DFT results

Compound & System & Functional & Remark & Result \\
\hline
initially bare W(110) after adding 14.2 F per nm² & one impact of a neutral 15 eV Ar atom, normal incidence, trajectory passing 1.68 Å from a F atom 1.6 Å above the top and 1.37 Å from a F atom 1.3 Å above the top, slab at 0 K, depth measured down from the host's highest atom, negative above it & r²SCAN molecular dynamics & one trajectory, not a mean & potential energy change ΔV at 71.4 fs along the trajectory 7.80 eV; potential energy change ΔV at 87 fs along the trajectory 7.46 eV; potential energy change ΔV at 101.1 fs along the trajectory 6.74 eV; potential energy change ΔV at 114.6 fs along the trajectory 5.97 eV; potential energy change ΔV at 127.9 fs along the trajectory 6.14 eV; potential energy change ΔV at 169.4 fs along the trajectory 3.98 eV \\
amorphous HfO2 with 6.7 OH per nm², then modified (added HCl: 3.3 per nm²) & recoil ejection of HfCl(OH2) from the surface, kick along the outward normal to the group fragment of 1 Hf, 1 Cl, 1 O and 2 H as a whole, which has 5 Hf-O bonds to the surface and whose Hf lies 2.37 Å below the highest atom, 1.19 nm² cell at 0 K, one trajectory after a recoil of 11.6 eV & r²SCAN molecular dynamics & may be off, as the trajectory didn't conserve energy well; a learned potential made the glass & potential energy change ΔV at 283.3 fs along the trajectory 8.50 eV; potential energy change ΔV at 380.8 fs along the trajectory 8.63 eV; potential energy change ΔV at 430.3 fs along the trajectory 8.47 eV \\
Si$_{0.5}$Ge$_{0.5}$(100)-(2 × 1) with singly H-capped dimer atoms and 1.6 × 10¹⁴ cm⁻² of H replaced by F & recoil ejection of SiF from the surface, collective outward surface-normal recoil of 7.872 eV on SiF, 1 Si-Si and 2 Si-Ge substrate bonds, Si 1.55 Å below the highest atom, 1.22 nm² cell, 0 K, one trajectory & r²SCAN molecular dynamics & - & potential energy change ΔV at 10.3 fs along the trajectory 1.13 eV; potential energy change ΔV at 19.3 fs along the trajectory 2.74 eV; potential energy change ΔV at 32.8 fs along the trajectory 4.41 eV; potential energy change ΔV at 47.8 fs along the trajectory 4.96 eV; potential energy change ΔV at 64.3 fs along the trajectory 5.24 eV; potential energy change ΔV at 83.8 fs along the trajectory 5.68 eV \\
freestanding monolayer h-BN & one impact of a neutral 25 eV Cl atom, incidence angle 0°, b = 0.71 Å from the top B and b = 0.73 Å from the top N, T$_{slab}$ = 0 K, depth below the uppermost host atom, negative above & r²SCAN molecular dynamics & one trajectory, not a mean & potential energy change ΔV at 323.4 fs along the trajectory 7.63 eV; potential energy change ΔV at 364.9 fs along the trajectory 7.44 eV \\